Computed values

## CuCaAs2O7 [P21/c, no. 14]
r2SCAN results
vibrational free energy at 50 K: 72 meV per atom
vibrational free energy at 100 K: 71 meV per atom
vibrational free energy at 200 K: 61 meV per atom
vibrational free energy at 298 K: 44 meV per atom
vibrational free energy at 600 K: -42 meV per atom
vibrational free energy at 1000 K: -211 meV per atom

## TmCsSiS4 [P212121, no. 19]
r2SCAN and r2SCAN+rVV10 results
remark: signs depend on the cell's orientation
electro-optical coefficient r52: 0.70 pm/V
electro-optical coefficient r63: 0.30 pm/V
electro-optical coefficient r41: 0.21 pm/V

## AlAg2SbS4 [P1, no. 1]
r2SCAN results
refractive index n for polarisation along θ = 60° from z, φ = −138° from x: 2.579
refractive index n for polarisation along θ = 61° from z, φ = −29° from x: 2.611
refractive index n for polarisation along θ = 44° from z, φ = 96° from x: 2.976

## sodium zinc phosphate [P21/c, no. 14]
r2SCAN results
electron–LO-phonon coupling constant αe: 2.66
electron polaron binding energy: 155 meV
electron effective mass including polaronic renormalisation: 0.85 m0
average LO phonon energy: 56 meV

## zircon-type holmium phosphate, electrons in the conduction band
r2SCAN with spin–orbit coupling results
Seebeck coefficient S at T = 900 K and doping concentration 1e+18 cm⁻³: -812 μV K⁻¹
Seebeck coefficient S at T = 900 K and doping concentration 1e+19 cm⁻³: -613 μV K⁻¹
Seebeck coefficient S at T = 900 K and doping concentration 1e+20 cm⁻³: -416 μV K⁻¹
Seebeck coefficient S at T = 900 K and doping concentration 1e+21 cm⁻³: -223 μV K⁻¹

## In5La3S12 [Ia-3d, no. 230]
r2SCAN+rVV10 results
average second-order on-site IFC of La atoms: 96 N/m
average second-order on-site IFC of In atoms: 151 N/m
average second-order on-site IFC of S atoms: 114 N/m

## Sc5AsSe4 [Immm, no. 71]
r2SCAN results
temperature coefficient of resistivity at room temperature: 0.36 % per K
volume resistivity at 77 K: 6.2 uOhm cm
ρ_wire (8 nm, 300 K, best of three axes): 45 uOhm cm
electronic mean free path λ at room temperature weighted by contribution to the current: 3.3 nm
Drude relaxation time at room temperature: 5.0 fs
κel at room temperature from the Wiedemann–Franz relation: 20 W/mK

## sodium octahydrotriborate [Pmn21, no. 31]
r2SCAN+rVV10 and r2SCAN results
Raman shift of the strongest line: 2505 cm⁻¹
integrated intensity of the strongest Raman line as a percentage of the total: 26
scattering efficiency per unit path length and solid angle of the strongest Raman peak: 240 ×10⁻⁹ per cm per sr
Raman efficiency summed over all modes: 950 ×10⁻⁹ per cm per sr
average electronic permittivity εel: 2.72

## BaAgAs [P63/mmc]
r2SCAN+rVV10 and r2SCAN results
electron–LO-phonon coupling constant αe: 0.265
electron polaron binding energy: 4.7 meV
electron effective mass including polaronic renormalisation: 0.049 m0
Fröhlich polaron coupling constant for holes: 0.446
binding energy E_pol of a hole polaron: 7.9 meV
hole polaron effective mass: 0.20 m0

## Ga7InAs8 [F-43m, no. 216]
r2SCAN results
frequency of the strongest IR mode: 259 cm⁻¹
integrated intensity of the strongest infrared absorption band: 2924 km/mol
total IR intensity: 3111 km/mol
highest infrared-active longitudinal optical mode frequency: 280 cm⁻¹

## Zn2CdMgO4 [I-42m, no. 121]
r2SCAN results
average LO phonon energy: 67 meV

## ScSr3P3 [Pnma, no. 62], at 300 K
r2SCAN+rVV10 results
frequency ω at which the normalized cumulative κL of 100 nm grains reaches 50%: 58 cm⁻¹
frequency ω at which the normalized cumulative κL of 100 nm grains reaches 90%: 171 cm⁻¹